Calculated properties

Calculations on a Ga atom (neighbours O at 1.87, 1.90, 1.96 and 1.98 Å; H at 1.61 Å; nearest metal Ga at 2.75 Å; 1.61 Å from the defect) at an O vacancy with two H 3.9 and 4.1 Å away (charge 0; as two H on metals; the missing O was bonded to 3 Ga; the metals nearest to the vacant site are Ga at 2.1 Å, Ga at 2.1 Å, Ga at 2.8 Å, Ga at 2.9 Å and Ga at 2.9 Å) in amorphous oxide of In and Ga in the atomic ratio 1:5 with HSE06 ΔSCF on r2SCAN geometries (remark: not checked against measurements; a learned potential made the glass; includes a lasting rearrangement of the glass) yield a Ga 2p core-level shift (CLS) from the mean Ga binding energy in the pristine film of -0.70 eV.